Compound & Symmetry & Method & Result \\
\hline
Sr$_2$CaZnN & P4/mmm & r2SCAN+rVV10 & bulk resistivity times mean free path along the axis where the product is largest 60.2 ×10⁻¹⁶ Ω m² \\
NaCu$_4$F$_8$ & C2/m & r2SCAN & total magnetic moment per atom 0.23 μB per atom \\
Ce3Ga4Cl & I4/mcm & r2SCAN & V$_{zz}$ at the Ga nucleus 3.96 ×10²¹ V/m²; EFG asymmetry (Ga) 0.36; modulus of the gallium nuclear quadrupole coupling e²Qq/h 16.4 MHz; highest-frequency Ga NQR line 8.35 MHz; V$_{zz}$ at the Cl nucleus -1.38 ×10²¹ V/m²; EFG asymmetry (Cl) 0.06 \\
MnRu$_2$As & Fm-3m & r2SCAN & L* (CIELAB colour) 76; a* coordinate in CIELAB color space -1; CIELAB yellow-blue coordinate b* -2; chroma in the CIE L*a*b* colour space 2 \\